At the MACE-MPA-0 (machine-learned potential) level, Hg substituting for Al (site 1 of 2) in InGaAlAs3 (P1) (1 in 4) shows a substitutional energy of 1.33 eV. At the PBEsol level, Cl substituting for S (site 1 of 6) in HgZnS2 (P3m1) (1 in 18) shows a substitutional energy of 0.02 eV. According to PBEsol, Mg_Zn in cubic Ta6NiZn (No. 200) (1 out of 4) has a substitutional energy of 1.11 eV. At the r²SCAN level, Hg substituting for In in a sheet of InGa3Se4 (1 in 4) shows a substitutional energy of 1.69 eV. At the r²SCAN level, Co_Pt in monoclinic PtPdNi2Si4 (No. 6) (1 out of 4) (remark: doubtful: it includes the strain energy of another functional's geometry) shows a substitutional energy of 0.37 eV. According to r²SCAN, Ge_Si in cubic Cs2SiF6 (No. 225) (1 out of 4) has a substitutional energy of 3.73 eV. At the r2SCAN+D3(BJ) level, P substituting for Se (next to 3 Bi) in Bi3Sb3Se4Te5 (P1) (1 in 8) (remark: doubtful) shows a substitutional energy of 1.48 eV. According to MACE-MPA-0 (machine-learned potential), Al_Ge (site 1 of 8) in monoclinic ordered Ge0.8Si0.2 (No. 8) (1 out of 24) has a substitutional energy of 0.26 eV. At the PBE level, Cl substituting for Br in In2BrI (Amm2) (1 in 6) (remark: doubtful) shows a substitutional energy of -0.13 eV. According to PBE, N substituting for C (site 1 of 6) in NbSiC2 (P3m1) (1 in 18) has a substitutional energy of -1.16 eV. According to PET-OMat-S (machine-learned potential), Sb substituting for Bi in NiAs-type PtBi (P63/mmc) (1 in 16) has a substitutional energy of -0.30 eV. At the LDA level, P_S in trigonal ordered W0.5Mo0.5S0.5Te1.5 (No. 156) (1 out of 4) (remark: doubtful: it includes the strain energy of another functional's geometry) shows a substitutional energy of 1.35 eV. According to LDA, In_Mg in hexagonal MgFeB4 (No. 191) (1 out of 4) (remark: doubtful: it includes the strain energy of another functional's geometry) has a substitutional energy of 2.71 eV. At the MACE-MPA-0 (machine-learned potential) level, Si_Al in rhombohedral ordered Ga1.5Al0.5O3 (No. 146) (1 out of 4) shows a substitutional energy of 1.30 eV. At the PET-OMAD-S (machine-learned potential) level, substitutional vanadium on the Ti site in tetragonal TiHfCN (No. 119) (1 out of 8) shows a substitutional energy of 1.55 eV. At the PBE level, Er_Al (site 1 of 3) in trigonal Al6P2NAs3 (No. 157) (1 out of 18) shows a substitutional energy of -0.09 eV. According to SevenNet-0+D3(BJ) (machine-learned potential), In_Mo in 2H-MoSe2 (No. 194) (1 out of 8) has a substitutional energy of 2.80 eV. According to SevenNet-l3i5 (machine-learned potential), F_O (4-fold site) in monoclinic InCu7O4 (No. 10) (1 out of 8) has a substitutional energy of -0.22 eV. According to PET-OMAD-S (machine-learned potential), C substituting for N (next to 3 Ti and 3 V) in VZrTiN3 (P3m1) (1 in 12) has a substitutional energy of 1.28 eV. At the PBE level, Fe_Zn in trigonal MgCdZnO3 (No. 156) (1 out of 4) shows a substitutional energy of 1.10 eV. At the PET-OMat-S+D3(BJ) (machine-learned potential) level, Ga_Zn in ilmenite-type ZnGeO3 (No. 148) (1 out of 8) shows a substitutional energy of -0.04 eV. At the r²SCAN level, B substituting for C in Nb2CSn MAX phase (P63/mmc) (1 in 8) shows a substitutional energy of 0.12 eV. According to PBEsol, Ga_Zn in rhombohedral ordered Mg0.5Zn0.5SiO3 (No. 146) (1 out of 4) has a substitutional energy of 1.85 eV. At the WC level, B_C (site 2 of 3) in moissanite-6H (SiC) (1 out of 24) (remark: doubtful: it includes the strain energy of another functional's geometry) shows a substitutional energy of 2.10 eV.